## single N adatom on unpassivated W-terminated WC(0001)
r²SCAN+rVV10 results
shortest distance to an W atom at the transition state of the lowest-barrier hop: 1.89 angstrom
height above the topmost atom of the clean surface at the saddle point of the lowest-barrier hop: 1.23 angstrom
Bader charge at the transition state of the lowest-barrier hop: -1.37 e
Hirshfeld spin moment (absolute value) of the diffusing adatom at the top of the lowest hopping barrier: 0.00 Bohr magnetons

## V_O near the SiO2/Si(110) interface, 0.7 Å into the amorphous SiO2 from interface 1, total charge 0, reaction: Si-Si + H2 → Si-H + H-Si
RPBE results
remark: one path at one site in one model; may include a change elsewhere in the stack; not checked against measurements
forward activation energy: 1.52 eV
backward barrier: 2.16 eV
ΔE_rxn: -0.63 eV

## HBr* → Br* + H* elementary step on the (110) facet of ZrAl3 in the D0₂₃ structure (Al termination)
rev-vdW-DF2 results
Br–H distance in the transition state, breaking bond: 1.58 angstrom
imaginary frequency of the transition state (magnitude, rigid slab): 129 cm-1
q_Bader(ads) at the TS: -0.33 e
zero-point energy correction to the forward activation energy: -0.06 eV

## Si2N2O (space group Cmc21), Al on Si's site next to P on Si's site, charge +1, spin 1/2, about C1 symmetry, nucleus: O with 2 Si at 1.62 Å, 2.68 Å from the atom with the most spin
DD-PBE0 on HSE06 geometries results
a_iso(¹⁷O): -5.87 MHz
anisotropic part b of the ¹⁷O hyperfine interaction (A∥ = a_iso + 2b): -5.05 MHz
¹⁷O quadrupole coupling constant: -5.47 MHz
∫(ρ↑ − ρ↓) dV over the atom's Voronoi cell: 0.026 electrons

## cubic Sc2O3 (space group Ia-3), N on O's site next to N on O's site, in its lowest form at each charge
DD-r²SCAN results
remark: the supercell may bias an open shell's anisotropy; not checked against measurements
lowest principal value of the force dipole tensor at defect charge q = +1, Fermi level at the top of the valence band (positive when it dilates the crystal): -4.2 eV
elastic dipole P_mid (intermediate eigenvalue, positive for outward expansion of the crystal), charge +1, EF = VBM: 2.9 eV
largest principal elastic dipole component, q = +1, Fermi level referenced to and set at the VBM (positive sign for lattice dilation): 11.8 eV

## reaction Ti(CH3)(Cp)* → Ti(CH3)* + (Cp)* on Si/Ti-terminated C54-TiSi2(131) (axes a < b < c)
harmonic transition-state theory on rev-vdW-DF2 results
remark: this method missed its lab check on barriers; the saddle has no imaginary mode on a rigid slab; the surface itself rearranges; the barrier may be too low, as DFT didn't follow the whole path; a much lower path may exist; DFT didn't follow the whole path
log10 of the rate constant of the forward reaction in s⁻¹ at 200 °C: -7.2
log10 of the rate constant of the forward reaction in s⁻¹ at 300 °C: -3.7
log10 of the rate constant of the forward reaction in s⁻¹ at 400 °C: -1.3
300 °C reverse rate constant per site at unit coverages, log10(k/s⁻¹): 3.6

## the reaction Ni(CH2CHCH2)(Cp)* → Ni(CH2CCH2)(Cp)* + H* on Si-terminated NiSi2(111) precovered with 5.2 I per nm², 1.15 nm² cell
harmonic transition-state theory on r²SCAN+rVV10//rev-vdW-DF2 results
remark: the same calculation in rev-vdW-DF2 missed its lab check on clean surfaces' barriers; may be too fast, as any rise to the separated fragments isn't counted
log10 of the rate constant of the forward reaction in s⁻¹ at 200 °C: 4.7
log10 of the rate constant of the forward reaction in s⁻¹ at 300 °C: 6.1
log10 of the rate constant of the forward reaction in s⁻¹ at 400 °C: 7.2

## anatase TiO2 with 1 Be for Ti and 2 Sb for Ti in 16 formula units, lowest arrangement found, stress-free, space group P1, the ideal anatase cell's axes a ≤ b
r²SCAN+rVV10 results
remark: not checked against measurements
a-axis length: 3.798 angstrom
b lattice parameter: 3.801 angstrom
length of lattice vector c: 9.558 angstrom
Vf.u.: 34.49 Å3
largest deviation of α, β or γ from 90°: 0.3 deg

## hydroxylated β-Ga2O3(010) surface with 5.8 terminal and 5.8 bridging OH groups per nm², surface Ga atom (bonded to 5 O, and to Cl of the adsorbate; 1.8 Å below the adsorbate-free surface's top heavy atom) beside reacted SiMe3Cl (split into C3H9Si (on O) and Cl (on Ga)), adsorption density 0.73 nm⁻²
HSE06 ΔSCF on r²SCAN+rVV10 geometries results
remark: its lab check passed, but had no case like this; other products may be lower
Ga 2p3/2 chemical shift referenced to the substrate's own Ga 2p3/2 line: 0.02 eV

## the reaction SiH2I2* → SiHI2* + H* on Si-terminated tetragonal MoSi2(112) precovered with 14.5 F per nm², 1.24 nm² cell
RPBE//rev-vdW-DF2 results
remark: the layer has a lower arrangement that the search missed; the surface itself rearranges; the layer rearranges into a higher form than its reference, and a lower one may exist; may include a further rebuilding of the surface
ETS − E(gas-phase reactant): 2.36 eV

## TiBr4(g) + 3 SiH3CH3(g) → TiSi(s) + 2 SiBr2(g) + 3 H2(g) + 3 CH4(g)
r²SCAN+rVV10//rev-vdW-DF2 results
remark: this method missed its lab check, putting depositions too far uphill
ΔEel for the reaction: 2.67 eV
ΔG at 200 °C with each gas at 1 bar: 0.41 eV
ΔG at 300 °C with each gas at 1 bar: -0.04 eV
ΔG at 400 °C with each gas at 1 bar: -0.50 eV

## extra Sb atom in amorphous sp²-bonded BN, for q = +3, averaged over cells with only the lowest-energy site of each counted
r2SCAN results
remark: this method missed its lab check; the glass is a bond-switching model
first-neighbour distance of the Sb atom: 2.03 angstrom

## the reaction AlH3(N(CH3)3)* → AlH3* + N(CH3)3* on Mo(110) precovered with 2.3 acac per nm², 1.75 nm² cell, acac: acetylacetonate
harmonic transition-state theory on rev-vdW-DF2 results
remark: this method missed its lab check on clean surfaces' barriers; the layer has a lower arrangement that the search missed; only an estimate, as no saddle converged; may be too fast, as any rise to the separated fragments isn't counted
log10 of the probability of reaction per impinging gas molecule at 300 °C, provided the layer does not block it: 0.0

## Ru(EtCp)2 adsorbed on Al-terminated RuAl(100) precovered with 22.3 Ru per nm², 1.61 nm² surface supercell
r²SCAN+rVV10//rev-vdW-DF2 results
remark: the same calculation in rev-vdW-DF2 missed its lab check on clean surfaces; may include the slab's own magnetism; an adsorbate's ring lies on the surface, and has nearly left its metal; it may split as it lands; the search may have missed a lower arrangement of the layer
E_ads (negative if bound): -5.29 eV

## SiGe (space group F-43m) doped with 3.7×10²⁰ cm⁻³ Be occupying 1.56% of the Ge sublattice, ordered alloy, periodic dopants in charge state q = 0, undoped lattice parameters from r2SCAN, w/o SOC
TASK on r²SCAN geometries results
remark: not checked against measurements
rms hole–impurity matrix element times supercell volume at momentum transfer 0.49 Å⁻¹, 0.26 eV from the band edge: 72 eV Å³

## Al(iPr-amd)(C2H5)2* → Al(C2H5)2* + iPr-amd* on Ni2Al3(10-11) (Al-terminated), iPr-amd: N,N'-diisopropylacetamidinate
optB88-vdW//rev-vdW-DF2 results
remark: this method puts whole depositions too far uphill
energy of reaction with all species adsorbed separately: -0.30 eV